We ran PBEsol on In1 La1 Si1 Sn1 [Pmmm, no. 47] and found that its Poisson's ratio ν_H in the Hill approximation is 0.270, its longitudinal acoustic velocity (polycrystalline average) is 4.122 km/s, its transverse sound velocity v_t of the polycrystalline aggregate is 2.313 km/s and its θ_D^el is 266.0 K.
We ran optB88-vdW on Ge3 Si1 Ta4 Ti4 [Amm2, no. 38] (+2.4% equibiaxial strain in (100), other strain components zero) and found that its calculated electronic band gap is 0.00 eV.
When Al2 Ga2 N1 P3 [P3m1, no. 156] is calculated with PBEsol, the stiffness matrix element C44 is 40.87 GPa, the Poisson's ratio ν_H in the Hill approximation is 0.296, the Vickers hardness H_V from an empirical formula is 6.733 GPa, the longitudinal acoustic velocity (polycrystalline average) is 6.649 km/s, the transverse sound velocity v_t of the polycrystalline aggregate is 3.581 km/s and the θ_D^el is 454.7 K.
When Co1 La3 Sn1 [Pm-3m, no. 221] ((111) plane strained biaxially by -1.6%) is calculated with PBEsol, the atomic volume is 27.7 Å3/atom.
When Al1 Cu1 Hf1 [P4/nmm, no. 129] is calculated with r2SCAN+SOC, the atomic volume is 16.5 Å3/atom.
When Ca2 H6 Ru1 [Fm-3m, no. 225] is calculated with GW (G0W0@HSE06), the calculated electronic band gap is 4.49 eV.
We ran HSE06 on TaMo5Rh2 [P-4m2] (on the lattice of TaV5Rh2) and found that its near-Fermi-level density of states (DOS, window half-width ≈ 0.2 eV) is 0.829 states/eV per atom.
We ran PBEsol on H1 Sb1 Sr2 [P4/nmm, no. 129] and found that its calculated electronic band gap is 0.77 eV.